Simulation summary

Crystal, Space group, Method, Result
Sr2Ni4GeP3, P-4m2, r²SCAN, ε2^inter(3 eV) 5.0; ε2^inter(5 eV) 8.8
PdPtCuIn, #216, r²SCAN, ε2^inter(0.5 eV) 63; ε2^inter(0.75 eV) 16; ε2^inter(1 eV) 7.1; ε2^inter(1.25 eV) 7.1; ε2^inter(1.5 eV) 12; ε2^inter(2 eV) 11
YIr₂Ge₂, #129, r²SCAN, ε2^inter(0.5 eV) 42; ε2^inter(0.75 eV) 29; ε2^inter(1 eV) 41; ε2^inter(1.25 eV) 31; ε2^inter(1.5 eV) 22; ε2^inter(2 eV) 16
Sr₃Au₂Ge₄, #12, r²SCAN, ε2^inter(3 eV) 11; ε2^inter(5 eV) 5.7